Calculated properties

| crystal | space group | system | theory | remark | result |
|---|---|---|---|---|---|
| hexagonal V2InC | P6_3/mmc, #194 | - | SCAN | - | N(E) within ~0.4 eV of E_F 0.662 states/eV per atom |
| rhombohedral Ca4Cu3Ag3Ga2 | R-3m, #166 | (1,1) superlattice | DFT (r2SCAN) | - | N(E) within ~0.4 eV of E_F 0.471 states/eV per atom |
| CuAl2-type dimolybdenum boride | - | - | DFT (r2SCAN) | - | N(E) within ~0.4 eV of E_F 0.606 states/eV per atom |
| tetragonal Zr4RhFe | I422, #97 | - | LAK | doubtful: it includes the strain energy of another functional's geometry | ΔH_f -0.13 eV per atom |
| Ni2AsSe2 | - | two-dimensional crystal, 2L, parallel, top-layer Se over bottom-layer As | vdW-DF | - | electron work function 5.31 eV |
| Al2SeSCl2 | Pm | - | HSE06+D3 | - | a 6.402 angstrom; cell length b 3.701 angstrom; unit-cell edge length c 6.406 angstrom; volumetric mass density 2.581 g/cm^3; mean nearest-neighbor separation 2.171 angstrom; lattice parameter β (conventional cell) 90.00 ° |
| RbKNb2O6 | Amm2 | 1 + 1 superlattice | DFT (r2SCAN) | - | mean atomic volume 13.4 Å³ per atom |
| trigonal Ir3PtCo2 | P3m1, #156 | - | hybrid DFT (HSE06) | doubtful: the cells may be in different spin or electronic states, so their differences needn't come from the stated change | net spin moment 0.78 μB/atom |